Calculated properties

a free-standing (101) film of 8 cation layers cut from polar orthorhombic (Pca21) HfO2, polar axis c, with 1 × (F⁻ added on the positive face and H⁺ added on the negative face) per 36 Å² cell; r2SCAN+rVV10 (remark: not checked against measurements; sensitive to the arrangement of H); E_vac(P+ face) − E_vac(P− face): 0.88 eV; Δ(E_vac − E_VBM) relative to the bare film (bulk VBM, mean of the two faces): -0.17 eV
substrate-free Hf₀.₅Zr₀.₅O₂ film with a thickness of 5 cation layers, cut parallel to the (111) plane of the polar Pca21 crystal, polar axis c, Hf and Zr in alternate planes, at -1.5% biaxial strain, with 1 × (OH⁻ added on the positive face and H⁺ added on the negative face) per 44 Å² cell; LDA on r2SCAN+rVV10 geometries (remark: not checked against measurements; sensitive to the arrangement of H); E_vac(P+ face) − E_vac(P− face): 0.38 eV
substrate-free ZrO₂ film with a thickness of 4 cation layers, cut parallel to the (011) plane of the polar Pca21 crystal, polar axis [001], coverage of 3 H₂O per 38 Å² on each face, with 1 H⁺ per 38 Å² shifted from the positive face to the negative face; r2SCAN on r2SCAN+rVV10 geometries (remark: not checked against measurements; some molecules are loosely bound and turn easily; sensitive to the arrangement of H); E_vac(P+ face) − E_vac(P− face): 0.03 eV
freestanding (0001)-oriented film of wurtzite AlN (P63mc, 10 cation layers thick), 2×2 surface unit cell, area 33 Å², 3 F⁻ added to the positively charged face and an equal number of H⁺ to the negatively charged face; r2SCAN on r2SCAN+rVV10 geometries (remark: not checked against measurements; sensitive to the arrangement of H); E_vac(P+ face) − E_vac(P− face): 6.52 eV
a free-standing (0001) film of 3 cation layers cut from wurtzite (P63mc) ZnO, 2×2 cell, with 2 × (F⁻ added on the positive face and H⁺ added on the negative face) per 36 Å² cell; r2SCAN+rVV10 (remark: not checked against measurements; sensitive to the arrangement of H); E_vac(P+ face) − E_vac(P− face): 1.77 eV
freestanding (0001)-oriented film of wurtzite GaN (P63mc, 10 cation layers thick), clean slab; r2SCAN on r2SCAN+rVV10 geometries (remark: not checked against measurements; the relaxation didn't fully converge; unsure, as the film's gap is nearly or fully closed in r2SCAN+rVV10); E_vac(P+ face) − E_vac(P− face): -1.58 eV